trigonal SnSiC₂ [#156] by DFT (r2SCAN) → density ρ 5.032 g/cm³, mean nearest-neighbor separation 1.937 Å, lattice parameter a 3.389 Å, unit-cell parameter c 17.00 Å, mean radius of the first coordination shell around the tin site 2.157 Å
tetragonal Ni₃PtPd₃Fe [#115] by DFT (PBEsol) → density ρ 12.11 g/cm³, mean nearest-neighbor separation 2.556 Å, lattice parameter a 3.725 Å, unit-cell parameter c 7.375 Å, mean bond length between the Pd site and its 12 nearest neighbours 2.647 Å